Simulation summary

Calculations on Na3BaLaO4 (Cm, #8) with r²SCAN yield a total magnetic moment per atom of 0.00 μB per atom.
With DFT-LDA, we obtain for ThCr4Al8 (I4/mmm) a total magnetic moment per atom of 0.00 μB per atom.
Calculations on Tl2CaXeSe2 (R-3m, #166) with r2SCAN+rVV10 yield a total magnetic moment per atom of 0.00 μB per atom.
Calculations on Be3HCO3(OH) (P1, #1) with r²SCAN yield a total magnetic moment per atom of 0.00 μB per atom.
Calculations on K2Se2S (Cmc2_1, #36) with r2SCAN+rVV10 yield a total magnetic moment per atom of 0.00 μB per atom.
Calculations on RbSiHS (P2_1/m, #11) with r²SCAN yield a total magnetic moment per atom of 0.00 μB per atom.
With r²SCAN, we obtain for B4AsP3 (P-43m) a total magnetic moment per atom of 0.00 μB per atom.
Calculations on Ti3Nb2Ge3 (I4/m, #87) with r²SCAN yield a total magnetic moment per atom of 0.00 μB per atom.